{"compound": "Al4TeSeS2", "space_group": "P3m1, no. 156", "system": "at 1.5 gigapascals", "method": "r²SCAN+D3(BJ)", "remark": "without LO-TO splitting", "top zone-centre optical mode [cm-1]": 480}